Computed values

Q: What does r2SCAN+rVV10 give for a film of Si(110) on ZnSnP2(110)?
A: The work of separation (WoS) is 2.51 J/m^2, the minimum film–substrate interatomic distance is 2.28 Å and the interface dipole Δ is 0.18 eV.

Task: estimate the r2SCAN+rVV10 result for B-terminated TiB2(0001) covered by Ir(111).
Answer: work of separation (WoS) 4.80 J/m^2, W_adh (upper limit 2 × metal surface energy) 4.80 J/m^2, wetting angle θ 49 ° and interlayer distance at the interface 1.87 Å

Task: estimate the r2SCAN+rVV10 result for Cu(111) on ZrN(001) (rock salt structure).
Answer: work of separation (WoS) 2.37 J/m^2, W_adh (upper limit 2 × metal surface energy) 2.37 J/m^2, wetting angle θ 74 ° and interlayer distance at the interface 2.48 Å

Task: estimate the r2SCAN+rVV10 result for a film of GeSe(100) on MgO(100).
Answer: work of interfacial separation 0.46 J/m^2, shortest distance across the interface 3.00 Å and interface dipole Δ 0.02 eV